At the r2SCAN level, Ga<sub>6</sub>Mn<sub>2</sub>P in P4/mmm shows an energy of formation of 0.15 eV per atom. According to r2SCAN, ReSi<sub>18</sub>N<sub>30</sub>H<sub>11</sub> in P1 has an energy of formation of -0.92 eV per atom. At the r2SCAN+rVV10 level, Be<sub>2</sub>Zn<sub>2</sub>MgTe<sub>5</sub> in P2<sub>1</sub> shows an energy of formation of -0.58 eV per atom. According to r2SCAN+rVV10, Sc<sub>4</sub>Se<sub>5</sub> in P2<sub>1</sub>/c has an energy of formation of -1.97 eV per atom. At the r2SCAN+U level, CoSrO<sub>2</sub>F in P2<sub>1</sub>/m shows an energy of formation of -2.49 eV per atom. According to r2SCAN, Zr6Si in I4/mcm has an energy of formation of -0.28 eV per atom. According to r2SCAN+rVV10, Co3In3P4 in P1 has an energy of formation of -0.33 eV per atom. According to r2SCAN, Ti<sub>7</sub>Ga<sub>2</sub>O<sub>6</sub> in C2/m has an energy of formation of -2.35 eV per atom.